First-principles data

DFT-r2SCAN run on Ga₃AlP₄ (I4̄2m) finished: effective mass of electrons = 0.41 m_0
r²SCAN+U run on Mg₂MnPuO₆ (R3) finished: n(Mn 3d) per atom summed over filled states = 4.8, barycentre of the filled part of the Mn 3d band referenced to the valence band edge Ev = -4.34 eV, n(Pu 6d) per atom summed over filled states = 1.5, barycentre of the filled part of the Pu 6d band referenced to the valence band edge Ev = -4.01 eV, n(Pu 5f) per atom summed over filled states = 4.8, barycentre of the filled part of the Pu 5f band referenced to the valence band edge Ev = -1.32 eV